Calculated properties

Q: What does PBE0-D3(BJ)//ωB97X-D3(BJ) give for the gas-phase conversion of Ni(CH2CHCH2)2 to Ni(CH2CHCH2)(HCOO) via protonolysis by HCOOH with release of CH3CHCH2 (remark: the same calculation in ωB97M-V missed its lab check on transition metals' reaction enthalpies)?
A: The 298 K reaction enthalpy is -30.5 kJ mol⁻¹.

Task: estimate the HSE06 hybrid DFT result for La_Ti in a stack of (010)-oriented m-HfO2 between (001)-oriented TiN electrodes (distance to the outermost electrode plane 1.0 Å, interface 1, neighbours: 5 N, 1 O, sheet density 9.4×10¹³ cm⁻²) (remark: one site in one model).
Answer: Bader partial charge of La 1.99 e

Q: What does r2SCAN-D4//ωB97X-D3(BJ) give for CF2⁻ formation from gaseous C2F3 by electron-induced dipolar dissociation with loss of CF⁺ (parent molecule: trifluorovinyl radical) (remark: not checked against measurements)?
A: The thermodynamic threshold (T = 0 K) is 12.19 eV.

Q: What does rev-vdW-DF2//r2SCAN+rVV10 give for H2O adsorbed on a full inhibitor layer of pivalic acid (bound by tBuCOOH + NH2* → C5H9O2* + NH3; 3.4 per nm²) on amorphous Si3N4 surface with 4.3 NH2 nm⁻² and 4.3 NH nm⁻² (slab cell with a surface area of 1.16 nm²) (remark: r2SCAN+rVV10 missed its lab check on layers' densities and losses; one patch of a glass that a learned potential made; the slab has a lower form)?
A: The molecular adsorption energy (negative if bound) is -0.34 eV.

Task: estimate the scalar-relativistic r2SCAN result for an isolated neutral Co–Tl atom pair (most stable electronic state found within the spin-unrestricted approach).
Answer: 2M_S at R = 0.35 Å 2, 2M_S at R = 0.4 Å 2, 2M_S at R = 0.45 Å 0.00, 2M_S at R = 0.5 Å 0.00, 2M_S at R = 0.6 Å 0.00 and 2M_S at R = 0.7 Å 0.00

Task: estimate the r2SCAN on r2SCAN+rVV10 geometries result for the 180° ferroelectric domain wall on (100) in tetragonal Pb0.833Sr0.167TiO3 (one randomly generated configuration with 180 sites) (remark: not checked against measurements).
Answer: domain wall formation energy per unit area 136 mJ/m² and mean DW migration barrier, planar wall, per step 64 mJ/m²

Task: estimate the harmonic transition-state theory on r2SCAN+rVV10//rev-vdW-DF2 result for the reaction TiBr* + H* → Ti* + HBr* on Si-terminated TiSi(210) (axes b < c < a) (remark: the same calculation in rev-vdW-DF2 missed its lab check on barriers; no saddle, and the path may rise further).
Answer: log10(kf/s⁻¹) at 200 °C, per site at unit coverages -13.0, log10(kf/s⁻¹) at 300 °C, per site at unit coverages -8.2, log10(kf/s⁻¹) at 400 °C, per site at unit coverages -4.8 and 300 °C reverse rate constant per site at unit coverages, log10(k/s⁻¹) 12.7

Q: What does r2SCAN meta-GGA give for an In atom (bonded to 5 O; to 6 O without the defect; 2.31 Å from the defect) at an O vacancy (charge +2; the missing O was bonded to 2 In and 2 Ga; nearest metals Ga at 2.3 Å, In at 2.3 Å, Ga at 2.6 Å, In at 2.6 Å and In at 3.4 Å) in amorphous mixed oxide of indium, gallium and zinc in the atomic proportions 4:2:3 (remark: such values missed their lab check, which had only other elements; a learned potential made the glass)?
A: The C_Q (e²qQ/h) of ¹¹⁵In is -100 MHz and the EFG tensor asymmetry is 0.28.

Q: What does harmonic transition-state theory on RPBE//rev-vdW-DF2 give for the reaction CHCCHCC* → CHCCH* + C2* on Mo(110) (remark: the barrier may be too low, as DFT didn't follow the whole path)?
A: The log₁₀ of the forward rate constant kf (s⁻¹) at 200 °C is 2.7, the log₁₀ of the forward rate constant kf (s⁻¹) at 300 °C is 4.5, the log₁₀ of the forward rate constant kf (s⁻¹) at 400 °C is 5.7 and the 300 °C reverse rate constant per site at unit coverages, log10(k/s⁻¹) is 0.5.

Task: estimate the r2SCAN-D4//ωB97X-D3(BJ) result for the gas-phase dissociative electron attachment e⁻ + GeMeBr → GeBr⁻ + CH3 (remark: not checked against measurements).
Answer: thermodynamic threshold (T = 0 K) 1.01 eV

Task: estimate the r2SCAN meta-GGA result for Y-substituted wurtzite AlN (4.17% cation-site substitution) (zero stress, single Al46Y2N48 SQS, homogeneous polarization switching via the nonpolar h-BN-like phase) (remark: the same calculation in r2SCAN+rVV10 missed its lab check; real films switch at far lower fields).
Answer: intrinsic Ec from the steepest slope of the path (forward) 31.1 MV/cm and theoretical intrinsic coercivity from the steepest slope of the polarization-reversal path, backward 31.0 MV/cm

Task: estimate the scalar-relativistic r2SCAN result for an isolated pair of neutral H and K atoms (lowest electronic state found, head-on collision, by centre-of-mass energy) (remark: not checked against measurements).
Answer: minimum internuclear distance at a collision energy of 1000 eV 0.1303 Å and minimum internuclear distance at a collision energy of 3000 eV 0.0615 Å

Task: estimate the HSE06 ΔSCF on r2SCAN geometries result for a nearest-neighbor C_Si–H_i pair in α-quartz SiO2 in P3221 (charge -1, atom: O with 1 Si at 1.55 Å, 1.7 Å from the defect) (remark: such values missed their lab check).
Answer: ΔBE(O 1s) vs. defect-free bulk -4.63 eV

Q: What does ωB97X-D3(BJ) give for the gas-phase conversion of TiBr4 to TiBr3I via protonolysis by HI with release of HBr?
A: The entropy change from separated reactants to the transition state on the singlet potential energy surface at 298 K and 1 bar is -123.2 J/(mol K) and the ZPVE term in the enthalpy barrier for the singlet channel with respect to infinitely separated reactants is -3.7 kJ mol⁻¹.

Task: estimate the r2SCAN+rVV10 result for the etch step *Ir + *O → IrO(g) (the Ir is an adatom, and takes O from the terrace) on Ir(111) with its terrace covered by 1.0 O per nm² (A = 1.02 nm² per surface cell) (remark: not checked against measurements).
Answer: ΔE_rxn (to adsorbed products) -0.05 eV and E(adsorbed product, lowest form found) − E(reactant state) -1.18 eV

Task: estimate the r2SCAN + defect scattering theory result for W_Au in Au in Fm-3m (remark: it's magnetic in only some functionals).
Answer: residual resistivity per atomic percent in the dilute limit 14.6 μΩ cm per at.%

Task: estimate the DFT (PBEsol) result for wurtzite AlN with Zr on 6.25% of the cation sites and compensating vacancies on 2.08% of the cation sites (stress-free, one quasi-random Al44Zr3N48 cell, single domain) (remark: not checked against measurements).
Answer: second-order elastic constant C11 343 GPa, second-order elastic constant C12 139 GPa, second-order elastic constant C13 111 GPa, second-order elastic constant C33 290 GPa and second-order elastic constant C44 104 GPa

Q: What does HSE06 on r2SCAN geometries give for an In atom (bonded to 6 O; 3.23 Å from the defect) at an O vacancy holding one H (charge -1; as H on metal; the missing O was bonded to 3 In and 1 Zn; nearest metals In at 1.7 Å, In at 2.0 Å, In at 2.3 Å, In at 3.5 Å and In at 3.9 Å) in amorphous mixed oxide of indium, gallium and zinc in the atomic proportions 10:1:1 (remark: such values missed their lab check, which had only other elements; a learned potential made the glass; it may ionize in a larger cell; metals trap two of the electrons, and in HSE06 such forms are almost never as stable as charge +1)?
A: The C_Q (e²qQ/h) of ¹¹⁵In is -191 MHz.

Q: What does HSE06 on r2SCAN geometries give for an O atom (bonded to 1 In and 2 Zn at 1.91 to 2.07 Å) in amorphous mixed oxide of indium, gallium and zinc in the atomic proportions 1:3:6 (quenched sample no. 4, free of defects) (remark: such values missed their lab check; a learned potential made the glass)?
A: The ¹⁷O NMR quadrupolar coupling parameter C_Q is 4.90 MHz.

Q: What does transition-state theory on r2SCAN+rVV10 give for the reaction Ru(EtCp)2 → C14H17Ru* + H* (by C-H scission; Ru(EtCp)2 = bis(ethylcyclopentadienyl)ruthenium) at a full inhibitor layer of acetic acid (bound by AcOH + OH* → C2H3O2* + H2O; 5.7 per nm²) on w-CoO(0001) with a bridging OH density of 5.7 × 10¹⁴ cm⁻² (Co native oxide model) (at a gas pressure of 10 Pa, in a 1.40 nm² simulation cell) (remark: not checked against measurements; a higher saddle may lie on the way; the product can fall back, so it assumes a further step that takes 1 s; with estimated vibrations)?
A: The log10 of the site-normalized net reaction rate in s⁻¹ at 150 °C, with competing channels neglected is -35.8, the log10 of the site-normalized net reaction rate in s⁻¹ at 250 °C, with competing channels neglected is -31.7 and the log10 of the site-normalized net reaction rate in s⁻¹ at 350 °C, with competing channels neglected is -28.9.

Task: estimate the RPBE//r2SCAN+rVV10 result for the etch step (*Si)3SiCl + HF(g) → (*Si)3SiF + HCl(g) (HF replacing Cl) on Cl/Si(111) at a coverage of one Cl on every top-layer Si atom (1.15 nm² slab model) (remark: not checked against measurements).
Answer: reactant adsorption energy (negative if bound) 0.01 eV, ΔE (separated reactants → separated products) -0.36 eV, ΔE (separated reactants → adsorbed products) -0.36 eV and desorption energy of the gas-phase product 0.01 eV

Task: estimate the HSE06 hybrid DFT result for interstitial Mn inside the layer in free-standing monolayer 2H-WS2 (remark: the same atoms are lower as another defect; not checked against measurements).
Answer: binding energy of the free neutral atom to the sheet (positive if bound) -4.46 eV

Q: What does transition-state theory on ωB97M(2)//PBE0-D3(BJ) with Lindemann falloff give for the gas-phase reaction Al(CH3CH(CH3)O)(CH3)2 → AlH(CH3)2 + CH3C(CH3)O (remark: the same calculation in ωB97M-V missed its lab check on main-group rates; the saddle lies below the separated products)?
A: The log10(k_uni/s⁻¹) at 300 °C, 100 Pa N2 buffer gas is 0.2.

Q: What does rev-vdW-DF2 give for H loss from cyclo[CH2CHCHCHCHCHCHCH]* to the surface, giving cyclo[CCHCH2CHCHCHCHCH]* + H*, on Cu(111) (remark: not checked against measurements)?
A: The reaction energy at infinite separation of the adsorbed species is 0.83 eV.

Q: What does r2SCAN+rVV10//rev-vdW-DF2 give for Co(CH2CHCH)(a) → Co(a) + CH2CHCH(a) on the (0001) face of cobalt (remark: this method puts whole depositions too far uphill)?
A: The reaction energy at infinite separation of the adsorbed species is -0.07 eV.

Task: estimate the ωB97M-V/SMD//B3LYP-D4 with 12 explicit outer waters plus a DLPNO-CCSD(T) correction found without them result for the aqueous conversion of TaO(OH)3(H2O)2, NCS⁻ and H⁺ into Ta(NCS)(OH)4(H2O) plus H2O (ligand, in any protonation state: thiocyanate) (remark: not checked against measurements, and ωB97M-V/SMD's mean absolute error on binding constants is 1.8 log units).
Answer: log K at 25 °C 1.8

Task: estimate the r2SCAN meta-GGA result for an O atom (bonded to 1 In, 1 Ga and 1 Zn; 3.16 Å from the defect) at an O vacancy holding two H (charge 0; as two H on metals; the missing O was bonded to 2 In and 2 Zn; nearest metals In at 1.9 Å, In at 2.2 Å, Zn at 2.3 Å, Zn at 2.3 Å and Ga at 3.4 Å) in InGaZnO4 in a low-density amorphous state at 5.24 g/cm³ (remark: such values missed their lab check; a learned potential made the glass).
Answer: ¹⁷O NMR quadrupolar coupling parameter C_Q 4.72 MHz and EFG tensor asymmetry 0.62

Task: estimate the rev-vdW-DF2 result for subsurface H_i in Rh(111) (weakest-bound H at 10.6 atoms/nm² (6/cell), most stable subsurface site at depth ≤ 2.15 Å, others still adsorbed).
Answer: vertical offset of H above the highest atoms of the clean substrate -0.86 Å, nearest-neighbor H–Rh distance 1.83 Å, r(H···H) to the closest other H in the layer 3.29 Å and Bader effective charge of H -0.07 e

Task: estimate the r2SCAN with HSE06 band edges result for Ga on C's site in 3C-SiC in F-43m (remark: a charge may not be stable; an unsure finite-size correction; this method missed its lab check).
Answer: charge-state transition level (3+/2+) referenced to the VBM 0.13 eV and charge-state transition level (3+/2+) under the CBM 2.10 eV

Task: estimate the r2SCAN meta-GGA result for monoclinic (P21/c) Hf0.5Zr0.5O2 with Sc on 6.25% of the cation sites and compensating vacancies on 1.56% of the O sites (clamped to the polar phase's (111) plane at +1% biaxial strain, in its own lowest orientation, one quasi-random Hf15Zr15Sc2O63 cell) (remark: not checked against measurements).
Answer: shortest axis of the pseudocubic unit cell 4.949 Å, pseudocubic lattice parameter bpc, with apc ≤ bpc ≤ cpc 5.108 Å and longest cell edge in the pseudocubic setting 5.299 Å

Task: estimate the r2SCAN+rVV10 on r2SCAN geometries result for the recoil ejection of Pd from the surface of uncovered Pd(110) substrate (kick along the outward normal to the Pd atom, which has 7 Pd-Pd bonds to the surface and is outermost, 0.86 nm² cell at 0 K) (remark: the same calculation in r2SCAN missed its lab check on differences between elements' cohesive energies; r2SCAN probably overstates the slab's magnetism).
Answer: energy to remove a neutral Pd atom to infinity without relaxation 4.93 eV

Q: What does r2SCAN-D4//ωB97X-D3(BJ) give for the gas-phase reaction Ru(C2H5)Cp(CO) + Si(OH)(NH2)3 → RuH(OSi(NH2)3)(C2H5)Cp(CO) (second reactant: a molecular model of a silanol on nitride; surface modeled: silicon nitride) (remark: not checked against measurements)?
A: The enthalpy barrier at 298 K with respect to the free reactants on the singlet potential energy surface is 61.4 kJ mol⁻¹.